r2SCAN run on HZO (HfZrO4) [Cmmm], Re-for-Hf substitution (Re_Hf) finished: distance from the Re atom to its nearest neighbour, O (charge 0) = 2.05 Å, displacement of the Re atom from the lattice site (charge 0) = 0.00 Å, distance from the Re atom to its nearest neighbour, O (charge -1) = 2.06 Å, displacement of the Re atom from the lattice site (charge -1) = 0.00 Å, distance from the Re atom to its nearest neighbour, O (charge -2) = 2.05 Å, displacement of the Re atom from the lattice site (charge -2) = 0.17 Å